First-principles data

Compound	Symmetry	Functional	Magnetization M [μ_B/atom]
Hf2Fe7 intermetallic	C2/m	r²SCAN	1.7
cesium nickel ruthenium chloride CsNiRuCl6	P312	r2SCAN+U+rVV10	0.0
titanium selenide Ti3Se	P4_2/n	r²SCAN	0.0
Mg5NiCu4 intermetallic	P4/mmm	r²SCAN	0.0
C14H14MnN4O4	Iba2	r2SCAN+rVV10	0.0
NpPd5Al2 intermetallic	I4/mmm	r²SCAN	0.0
SrLaCoRuO6	Pc	r2SCAN+U	0.0
neptunium chloride NpCl3	Cmcm	r2SCAN+rVV10	0.0